Calculated properties

GeTaW (P-62m, No. 189); PET-OMat-S (machine-learned potential); bulk modulus: 222 GPa
CrBiS2 (C2/m); DFT (PBEsol) (remark: doubtful: it relaxed to a cell whose proportions differ from the given one's by over 8%); bulk modulus: 79 GPa
F5Hg2K (Immm, No. 71); DFT (r2SCAN); bulk modulus: 56 GPa
CdGa2MgNi4 (Cmmm, No. 65); DFT (PBEsol) (remark: doubtful: it relaxed to a cell whose proportions differ from the given one's by over 8%); bulk modulus: 146 GPa
As2Co2Y (I4/mmm, No. 139); DFT-LDA; bulk modulus: 147 GPa
Pd3Si (Pm-3m, No. 221), lattice parameters set to Ni3Si values; DFT (r2SCAN); bulk modulus: 776 GPa
Pt5Si2Y2 (P4/mmm, No. 123); PET-OMat-S (machine-learned potential); bulk modulus: 155 GPa
AlCu5 (P2/m, No. 10); DFT (r2SCAN); bulk modulus: 152 GPa
AsBiO5Pb (P-1, No. 2); DFT (PBEsol); bulk modulus: 31 GPa
Cu2GeMgS2Se2 (C2, No. 5); MACE-MPA-0 (machine-learned potential); bulk modulus: 62 GPa
CGaHf3 (Pm-3m, No. 221); hybrid DFT (HSE06); bulk modulus: 158 GPa
CoNb4Ni3Si4 (Pm, No. 6); MACE-MPA-0 (machine-learned potential); bulk modulus: 216 GPa
Ba2S5Zr2 (P4/mmm, No. 123); DFT-LDA; bulk modulus: 70 GPa
PdSi2Sr (Cmcm, No. 63); SevenNet-0 (machine-learned potential); bulk modulus: 73 GPa
PdCo7Ge4 (P-3m1); MACE-MPA-0 (machine-learned potential); bulk modulus: 172 GPa
Hf2N6V3Zr (P-62m, No. 189); PET-OMat-S (machine-learned potential); bulk modulus: 280 GPa
InS6Sc3 (Cmc21, No. 36); PET-MAD-S 1.6 (machine-learned potential); bulk modulus: 69 GPa
Ti4CuAl (P4/mmm); EAM (force field); bulk modulus: 79 GPa
SiN (Pnnm), at 8 GPa; DFT (PBEsol); bulk modulus: 116 GPa
TiMoMgC (P63mc); DFT (PBEsol); bulk modulus: 125 GPa
FHSr (P4/nmm, No. 129); DFT (PBEsol); bulk modulus: 53 GPa
Co2O3 (Ia-3); SevenNet-0 (machine-learned potential); bulk modulus: 58 GPa
IrNbSi (Pnma, No. 62); DFT (PBEsol); bulk modulus: 264 GPa
CuGaIn4O8 (F-43m, No. 216); MACE-MPA-0 (machine-learned potential); bulk modulus: 122 GPa